Calculated properties

formula  space group  case  method  volume [Å³/atom]
La3Si2  Cmmm  -  DFT (r2SCAN)  28.9
WVNaO6  Cm  -  DFT (r2SCAN)  12.8
Ba2HfTiO6  Amm2  -  DFT (r2SCAN)  13.9
Mg2NBr  Pmc21  spin-paired calculation  DFT (r2SCAN)  19.2
CuPtSr2As2  P-6m2  -  DFT (r2SCAN)  23.1
GaNaOSe  P63/m  -  r2SCAN+rVV10  25.9
Zr3NaN4  Pm-3m  -  DFT (r2SCAN)  11.9
NaCoBeH6  P3m1  -  DFT-PBEsol  9.9
Al6Mg6As8S15  P2/m  -  r2SCAN+rVV10  21.2
SnCuHoCl6  R3  -  DFT (r2SCAN)  27.8
In2Tl3F7  Amm2  -  DFT (r2SCAN)  18.6
GaLu3O6  R-3  -  DFT (r2SCAN)  12.8